Compound	Symmetry	Functional	Remark	Result
Ba₄V₂O₈Te(101̄) slab	Cc	r²SCAN	-	surface energy 0.49 J/m²
Ag₂₄BiO₄(PO₄)₇	I23	HSEsol	-	density 6.75 g/cm³; energy above competing phases 32 meV/atom
Ta₃Hg₂C₂(0001) slab	R3̄m	r²SCAN	-	surface energy 0.56 J/m²
RbGaSe₂	C2/c	r2SCAN+rVV10	-	volume 30.9 Å³ per atom
MgZnSnGeN₄(110) slab	Pc	r²SCAN	may be polar	surface energy 1.82 J/m²
Li₂₉MgZnO(CN₂)₁₅(NH₂)	Cm	r2SCAN+rVV10	-	formation energy -0.77 eV per atom
MgHfO₃	Pnma	r²SCAN	-	shear modulus 100 GPa; Young's modulus 253 GPa
NaYCrTcO₆	P2₁	HSE	the magnetic order is undecided	largest atomic moment 2.33 μB; magnetisation 0.11 T; lead of parallel spins over the best other order -52 meV per magnetic atom